{"compound": "orthorhombic YMoN₃", "space_group": "Pmc2₁", "method": "GGA-PBEsol", "remark": "without LO-TO splitting", "highest zone-center phonon [cm-1]": 904}
{"compound": "tetragonal Ag₃GeS₄", "space_group": "I4̄2m", "method": "HSE06", "formation energy [eV/atom]": -0.2}